Calculated properties

Formula; Symmetry; System; Functional; Remark; Result
AsP2Rb2; Fmmm, no. 69; Sn substituting for As, 1 in 6; r²SCAN+rVV10; doubtful: the moment doesn't fit the electron count, so bands are partly filled on this k-mesh; "net spin moment of the cell 0.704 μB; largest spin moment on one atom 0.097 μB"
Cd3Mg3Se4Te2; P3m1, no. 156; P substituting for Se (site 1 of 4), 1 in 16; MS-PBEl; doubtful: the moment doesn't fit the electron count, so bands are partly filled on this k-mesh; "net spin moment of the cell 0.556 μB; largest spin moment on one atom 0.046 μB"
aluminum chloride (AlCl3); -; Zn substituting for Al in a sheet, 1 in 8; LDA; -; "net spin moment of the cell 1 μB; largest spin moment on one atom 0.111 μB"
M'-lutetium tantalate; -; Cr substituting for Lu, 1 in 4; PBEsol+SOC; -; "net spin moment of the cell 2.998 μB; largest spin moment on one atom 2.768 μB; largest orbital moment on one atom, in size 0.051 μB"
AsGaIn7P7; Pm, no. 6; neutral In vacancy (site 5 of 7), 32-atom cell; LDA; doubtful; net spin moment of the cell 0.996 μB
wolframite-type gallium tantalate; -; Hg substituting for Ga, 1 in 4; LDA+U; doubtful: the moment doesn't fit the electron count, so bands are partly filled on this k-mesh; "net spin moment of the cell 0.671 μB; largest spin moment on one atom 0.129 μB"
ZnTe; F-43m; Ge substituting for Te, 1 in 16; HSE06; doubtful; "net spin moment of the cell 2 μB; largest spin moment on one atom 0.385 μB"
stannite copper zinc germanium sulfide; I-42m, no. 121; Mo substituting for Zn, 1 in 5; r2SCAN; -; "net spin moment of the cell 2 μB; largest spin moment on one atom 0.935 μB"
CoPt9Pd2; P4/mmm; Ni substituting for Co, 1 in 4; r2SCAN; "not the ground state; doubtful"; net spin moment of the cell 15.76 μB
Pd2Au3Cu; C2/m; Co substituting for Pd (site 1 of 3), 1 in 12; r2SCAN; doubtful; "net spin moment of the cell 2.877 μB; largest spin moment on one atom 2.420 μB"
Al3In5N8; Pm, no. 6; neutral In vacancy (site 1 of 4), 32-atom cell; r2SCAN; -; "net spin moment of the cell 3 μB; largest spin moment on one atom 0.625 μB"
Cs2HgK2Sb2; R-3m, no. 166; Tl substituting for Hg, 1 in 4; PBEsol; -; "net spin moment of the cell 0.926 μB; largest spin moment on one atom 0.058 μB"